At the r2SCAN meta-GGA level, a (110)-oriented surface of LaIrP (I4₁md) (5.8 Å thick) shows a γ_surf of 1.13 J m-2.

At the r2SCAN meta-GGA level, a (010)-oriented surface of ordered Hf₀.₅Zr₀.₅O₂ (Pc) (5.2 Å thick) shows a γ_surf of 1.34 J m-2.

At the vdW-DF-C09 level, the (010) surface of Si5C3 (Cm) (8.0 Å film) (remark: doubtful: it includes the strain energy of another functional's geometry) shows a γ_surf of 1.50 J m-2.

At the GGA-PBEsol level, a (112̄0)-oriented surface of NiAg (P6̄m2) (4.0 Å thick) shows a γ_surf of 1.53 J m-2.

According to MEAM (force field), a (110)-oriented surface of CoCu₂ (Fm3̄m) (9.8 Å thick) has a γ_surf of 0.92 J m-2.

At the GGA-PBEsol level, a (010)-oriented surface of ordered Zr₀.₅Ti₀.₅S₂ (P2₁/m) (7.5 Å thick) (remark: doubtful: it includes the strain energy of another functional's geometry) shows a γ_surf of 0.79 J m-2.

Measurements on Ag (Fm-3m) find a mean surface energy of 1.14 J/m². According to SCC-DFTB (tight binding), a (0001)-oriented surface of hcp Ag (11.8 Å thick) has a γ_surf of 1.07 J m-2.

According to PBEsol+D3, the (11-20) surface of In3AlP4 (P3m1) (8.1 Å film) (remark: doubtful: it includes the strain energy of another functional's geometry) has a γ_surf of 0.81 J m-2.

At the PW91 level, a (010)-oriented surface of NbIrSi (Pnma) (7.6 Å thick) (remark: doubtful: it includes the strain energy of another functional's geometry) shows a γ_surf of 2.73 J m-2.

At the Stillinger-Weber (force field) level, a (010)-oriented surface of ordered CdS₀.₅Se₀.₂₅Te₀.₂₅ (Cm) (10.7 Å thick) shows a γ_surf of 0.75 J m-2.

At the PET-OMAD-S+D3(BJ) (machine-learned potential) level, a (112̄0)-oriented surface of ordered In₀.₅Ga₀.₅N (P3m1) (8.5 Å thick) shows a γ_surf of 1.75 J m-2.

In experiments on SiO2 (amorphous), the mean surface energy is 0.26 J/m² (296 K, total surface energy (enthalpy), heat of solution). At the PBEsol+D3 level, a (001)-oriented surface of rutile-type SiO₂ (9.4 Å thick) (remark: doubtful: it includes the strain energy of another functional's geometry) shows a γ_surf of 3.31 J m-2.

According to r2SCAN meta-GGA, a (112̄0)-oriented surface of TiTaCN (R3m) (7.7 Å thick) has a γ_surf of 3.22 J m-2.

According to PW91, a (010)-oriented surface of MoPt2-type VNi₂ (8.8 Å thick) (remark: doubtful: it includes the strain energy of another functional's geometry) has a γ_surf of 3.07 J m-2.

At the MEAM (force field) level, a (001)-oriented surface of TiN (14.7 Å thick) shows a γ_surf of 1.77 J m-2.

At the SevenNet-l3i5 (machine-learned potential) level, a (100)-oriented surface of Al₃As₂Sb (I4̄m2) (8.3 Å thick) shows a γ_surf of 0.56 J m-2.